DFT results

formula  symmetry  case  functional  work function Φ [eV]
WB4  P63/mmc  (10-13) surface  r2SCAN  4.63